DFT results

* tetragonal In<sub>2</sub>Ga<sub>2</sub>AlSb<sub>5</sub> (I-4m2), (100) slab, 8.9 Å film: HSE06 VBM depth below vacuum 4.9 eV
* wolframite-type magnesium wolframate (P2/c), (001) slab, 7.4 Å film: LAK VBM depth below vacuum 7.3 eV
* orthorhombic Cd<sub>4</sub>HgSSe<sub>4</sub> (Imm2), (100) slab, 6.4 Å film: PBEsol VBM depth below vacuum 5.5 eV
* SiTe (Cmc21), sheet, 1 layer: LDA VBM depth below vacuum 4.6 eV
* trigonal Rb<sub>2</sub>KRhCl<sub>6</sub> (P-3m1), (10-10) slab, 12.1 Å film: r2SCAN+rVV10+SOC VBM depth below vacuum 5.5 eV
* scheelite zirconium orthogermanate, (101) slab, 4.4 Å film: TASK VBM depth below vacuum 7.2 eV
* trigonal In<sub>2</sub>TeSe (P-3m1), two-dimensional structure, 2 layers: HSEsol VBM depth below vacuum 6.0 eV
* MgSbSe<sub>2</sub>Br, (110) slab, about 11 Å thick (on the ordered crystal's own axes), with Cl for the outermost Br: WC VBM depth below vacuum 5.8 eV